Calculated properties

| formula | case | theory | remark | result |
|---|---|---|---|---|
| bare (110) face of molybdenum | reaction HfCp2Me2 → C12H15Hf* + H* (by C-H scission; HfCp2Me2 = bis(cyclopentadienyl)dimethylhafnium), 1.12 nm² supercell, gas pressure 10 Pa | transition-state theory on optB88-vdW//r²SCAN+rVV10 | r2SCAN+rVV10 missed its lab check on sticking probabilities; a lower path may exist; other bonds change too; the adsorbed molecule has a nearly broken bond; the saddle may be that of another motion; with estimated vibrations | log10(k/s⁻¹) from the adsorbed state at 250 °C 5.0 |
| bare TiN(100) | reaction InMe3 → InMe2* + Me* (InMe3 = trimethylindium) at a full inhibitor layer of aniline (bound by aniline → C6H6N* + ½ H2; 4.5 per nm²), less one molecule per cell,, 1.78 nm² cell, gas at 10 Pa | transition-state theory on rev-vdW-DF2//r²SCAN+rVV10 | not checked against measurements; its electronic state is in doubt; with estimated vibrations | log10(k/s⁻¹) from the adsorbed state at 250 °C 2.7 |
| wz-CoO(0001) with 5.7 bridging OH nm⁻², as a model of the native oxide on cobalt | tetrakis(dimethylamido)hafnium adsorbed on a full inhibitor layer of (dimethylamino)trimethylsilane (bound by SiMe3(NMe2) + H* → SiC3H9* + C2H7N; 2.8 per nm²), less one molecule per cell,, surface cell area 1.40 nm² | rev-vdW-DF2//r²SCAN+rVV10 | not checked against measurements; this method nearly closes the oxide's gap | non-dissociative adsorption energy (negative if bound) -0.20 eV |
| bare (110) face of tungsten | reaction [C2H3O2]* + WF6 → F* + [C2H3O2]WF5* at a full inhibitor layer of acetic acid (bound by AcOH → C2H3O2* + ½ H2; 7.4 per nm²), 1.48 nm² supercell, gas pressure 10 Pa | transition-state theory on optB88-vdW//r²SCAN+rVV10 | not checked against measurements; a higher saddle may lie on the way; its electronic state is in doubt; the adsorbed precursor is ionized, so this holds only at about one per cell; with estimated vibrations | log10(k/s⁻¹) from the adsorbed state at 400 °C -14.1 |
| ($\bar{1}$11) facet of monoclinic HfO$_{2}$ bearing 2.3 terminal and 2.3 bridging hydroxyl (OH) groups per square nanometer | reaction O-H* + HfCl4 → O-HfCl3* + HCl at a full inhibitor layer of (dimethylamino)trimethylsilane (bound by SiMe3(NMe2) + H* → SiC3H9* + C2H7N; 3.1 per nm²), less one molecule per cell,, 1.31 nm² supercell, gas pressure 10 Pa | transition-state theory on ωB97M-V//r²SCAN+rVV10 | not checked against measurements; from a constrained structure, not a true saddle; the reference layer relaxed to a lower form; with estimated vibrations | Arrhenius parameter E$_{a}$ for the rate constant from the adsorbed state at 250 °C 1.57 eV; log10(k/s⁻¹) from the adsorbed state at 250 °C -1.4; log10 of the reaction probability per impingement at T = 250 °C 0.0 |
| Cl/Si(100)-(2×1) at one Cl per dimer atom | MoCl5 adsorbed, 1.18 nm² supercell, gas pressure 10 Pa | transition-state theory on HSE06-D3(BJ)//r²SCAN+rVV10 | not checked against measurements | log10 of the equilibrium site occupancy (fraction of sites) by the intact molecule at 250 °C, neglecting reactions -8.5 |
| amorphous SiO2 with 4.1 OH per nm² | reaction O-H* + Ru(tmm)(CO)3 → O-Ru(CO)3(tmm·H)* (Ru(tmm)(CO)3 = tricarbonyl(trimethylenemethane)ruthenium) at a full inhibitor layer of 1,3-diisopropylimidazol-2-ylidene (bound by IiPr + H* → C9H17N2*; 0.7 per nm²), 1.45 nm² cell | rev-vdW-DF2//r²SCAN+rVV10 | not checked against measurements; one patch of a glass that a learned potential made; the slab has a lower form | E$_{TS}$ relative to the separated reactants 0.45 eV; activation energy from the adsorbed state 1.05 eV; change in transition-state energy due to the inhibitor (inhibited − uninhibited, most favorable site on each) 0.22 eV; ΔE$_{r}$ for forming the adsorbed products from the non-interacting reactants -0.65 eV |
| bare (111) face of copper | reaction [C4H7O2]* + Hf(NMe2)4 → NMe2* + [C4H7O2]Hf(NMe2)3* (Hf(NMe2)4 = tetrakis(dimethylamido)hafnium) at a full inhibitor layer of butanoic acid (bound by nPrCOOH → C4H7O2* + ½ H2; 6.1 per nm²), less one molecule per cell,, surface cell area 1.48 nm² | optB88-vdW//r²SCAN+rVV10 | not checked against measurements; a product has no bond to the surface, and might desorb | ΔE$_{r}$ for forming the adsorbed products from the non-interacting reactants -0.94 eV |
| Cu2O(100) with 5.6 bridging OH per nm² (a model of copper's native oxide) | reaction Ru(EtCp)2 → C14H17Ru* + H* (by C-H scission, and then H2O leaves to the gas; Ru(EtCp)2 = bis(ethylcyclopentadienyl)ruthenium) at a full inhibitor layer of 3-hexyne (bound by hexyne + H* → C6H11*; 2.8 per nm²), less one molecule per cell,, 1.43 nm² cell | r²SCAN+rVV10 | not checked against measurements | E$_{TS}$ relative to the separated reactants 0.55 eV; activation energy from the adsorbed state 1.65 eV; change in transition-state energy due to the inhibitor (inhibited − uninhibited, most favorable site on each) 0.04 eV; ΔE$_{r}$ for forming the adsorbed products from the non-interacting reactants 0.32 eV; reaction energy to the fully separated products, referenced to the separated reactants 0.30 eV |
| Ru(0001) + (2×2)-O_hcp at θ = 1/4 | reaction Ru(EtCp)2 → C14H17Ru* + H* (by C-H scission, with the H going to the surface's O; Ru(EtCp)2 = bis(ethylcyclopentadienyl)ruthenium) at a full inhibitor layer of aniline (bound by aniline → C6H6N* + ½ H2; 4.0 per nm²), surface cell area 1.76 nm² | r²SCAN+rVV10 | the inhibitors move aside, over an unknown barrier | transition-state H–O distance (reacting atoms) 1.22 Å; transition-state C–H distance (reacting atoms) 1.43 Å; transition-state C–Ru distance (reacting atoms) 2.51 Å |
| CoSi$_{2}$(111) terminating in a Si-Co-Si sandwich layer, without adsorbates | reaction Hf(NMe2)4 → Hf(NMe2)3* + NMe2* (Hf(NMe2)4 = tetrakis(dimethylamido)hafnium) at a full inhibitor layer of aniline (bound by aniline → C6H6N* + H*; 3.6 per nm²), less one molecule per cell,, surface cell area 1.10 nm² | optB88-vdW//r²SCAN+rVV10 | not checked against measurements | ΔE$_{r}$ for forming the adsorbed products from the non-interacting reactants 1.16 eV |
| a-Al$_{2}$O$_{3}$ with a surface OH coverage of 7.2 per nm² | reaction [C2H5S2]* + MoCl5 → Cl* + [C2H5S2]MoCl4 at a full inhibitor layer of 1,2-ethanedithiol (bound by ethanedithiol + OH* → C2H5S2* + H2O; 2.7 per nm²), surface cell area 1.11 nm² | r²SCAN+rVV10 | not checked against measurements; one patch of a glass that a learned potential made; the slab has a lower form | ΔE$_{r}$ for forming the adsorbed products from the non-interacting reactants -1.77 eV |